Simulation summary

a-InGaO (In:Ga = 1:1), Ga atom (bonded to 4 O; 3.98 Å from the defect) at interstitial H (charge -1; as H on metal; nearest metals Ga at 1.6 Å, In at 1.9 Å, Ga at 2.7 Å, In at 2.9 Å and Ga at 3.0 Å) by HSE06 on r²SCAN geometries (remark: such values missed their lab check; a learned potential made the glass; usually not the lowest form at this charge) → quadrupole coupling C_Q of ⁷¹Ga 14.7 MHz
a-GaZnO (Ga:Zn = 2:1), Ga atom (bonded to 4 O at 1.80 to 1.88 Å), sample 1, generated by quenching, no defect introduced by HSE06 on r²SCAN geometries (remark: such values missed their lab check; a learned potential made the glass) → quadrupole coupling C_Q of ⁷¹Ga 15.6 MHz
low-density a-InGaZnO4 (ρ = 5.53 g/cm³), Ga atom (bonded to 4 O; 2.60 Å from the defect) at interstitial H (charge -1; as H on metal; nearest metals Ga at 1.5 Å, Ga at 2.5 Å, Ga at 2.6 Å, Zn at 3.2 Å and Ga at 3.4 Å) by DFT (r2SCAN) (remark: such values missed their lab check; a learned potential made the glass; usually not the lowest form at this charge; includes a lasting rearrangement of the glass) → quadrupole coupling C_Q of ⁷¹Ga -9.7 MHz, field-gradient asymmetry η 0.41
amorphous In-Ga oxide (In:Ga = 3:1), Ga atom (bonded to 4 O; 3.26 Å from the defect) at interstitial H (charge +1; as a hydroxyl; nearest metals In at 2.5 Å, In at 2.7 Å, In at 2.7 Å, In at 2.9 Å and In at 3.2 Å) by HSE06 on r²SCAN geometries (remark: such values missed their lab check; a learned potential made the glass) → quadrupole coupling C_Q of ⁷¹Ga 19.4 MHz
Ga2O3 (amorphous), Ga atom (bonded to 5 O at 1.86 to 2.01 Å), sample 4, generated by quenching, no defect introduced by r²SCAN with semicore states (remark: such values missed their lab check; a learned potential made the glass; the sign means little, as η is near 1) → quadrupole coupling C_Q of ⁷¹Ga -3.8 MHz
a-InGaO (In:Ga = 1:5), Ga atom (bonded to 4 O at 1.82 to 1.87 Å) (the higher in coupling of 2 such), sample 2, generated by quenching, no defect introduced by r²SCAN with semicore states (remark: such values missed their lab check; a learned potential made the glass) → quadrupole coupling C_Q of ⁷¹Ga 22.8 MHz
amorphous phase of In-Ga-Zn-O with 1:3:2 cation stoichiometry, Ga atom (bonded to 4 O; 3.99 Å from the defect) at an O vacancy holding two H (charge 0; as two H on metals; the missing O was bonded to 1 In, 1 Ga and 2 Zn; nearest metals Zn at 1.7 Å, Ga at 1.9 Å, Zn at 2.3 Å, In at 2.4 Å and Zn at 3.5 Å) by LAK on r²SCAN geometries (remark: such values missed their lab check; a learned potential made the glass) → quadrupole coupling C_Q of ⁷¹Ga 18.8 MHz
amorphous In-Ga-Zn oxide (In:Ga:Zn = 1:1:2), Ga atom (bonded to 5 O; 3.73 Å from the defect) at interstitial H (charge +1; as a hydroxyl; nearest metals Zn at 2.2 Å, Zn at 2.5 Å, Zn at 2.5 Å, In at 2.7 Å and Zn at 3.1 Å) by LAK on r²SCAN geometries (remark: such values missed their lab check; a learned potential made the glass; the sign means little, as η is near 1) → quadrupole coupling C_Q of ⁷¹Ga -18.7 MHz
amorphous In-Ga-Zn oxide (In:Ga:Zn = 2:3:1), Ga atom (neighbours O at 1.87, 1.90, 1.93 and 1.97 Å; H at 1.69 Å; nearest metal Ga at 2.91 Å; 1.69 Å from the defect) at an O vacancy holding one H (charge +1; as H on metal; the missing O was bonded to 1 In and 2 Ga; nearest metals Ga at 2.0 Å, In at 2.0 Å, Ga at 2.4 Å, Ga at 3.5 Å and Zn at 3.5 Å) by HSE06 on r²SCAN geometries (remark: such values missed their lab check; a learned potential made the glass) → quadrupole coupling C_Q of ⁷¹Ga 15.5 MHz, field-gradient asymmetry η 0.35
amorphous phase of In-Ga-Zn-O with 1:2:1 cation stoichiometry, Ga atom (bonded to 5 O at 1.86 to 2.06 Å), sample 1, generated by quenching, no defect introduced by DFT (r2SCAN) (remark: such values missed their lab check; a learned potential made the glass) → quadrupole coupling C_Q of ⁷¹Ga -11.2 MHz, field-gradient asymmetry η 0.74
a-GaZnO (Ga:Zn = 1:5), Ga atom (bonded to 4 O; 2.31 Å from the defect) at an O vacancy holding two H (charge +2; as one H on metal and a hydroxyl; the missing O was bonded to 2 Ga and 1 Zn; nearest metals Ga at 1.4 Å, Zn at 1.9 Å, Ga at 2.3 Å, Zn at 3.6 Å and Zn at 3.6 Å) by DFT (r2SCAN) (remark: such values missed their lab check; a learned potential made the glass; includes a lasting rearrangement of the glass) → quadrupole coupling C_Q of ⁷¹Ga 25.3 MHz, field-gradient asymmetry η 0.37
a-GaZnO (Ga:Zn = 5:1), Ga atom (bonded to 5 O; to 4 O without the defect; 2.47 Å from the defect) at interstitial H (charge +1; as a hydroxyl; nearest metals Ga at 2.3 Å, Ga at 2.4 Å, Ga at 2.5 Å, Ga at 2.5 Å and Ga at 3.1 Å) by LAK on r²SCAN geometries (remark: such values missed their lab check; a learned potential made the glass) → quadrupole coupling C_Q of ⁷¹Ga 23.5 MHz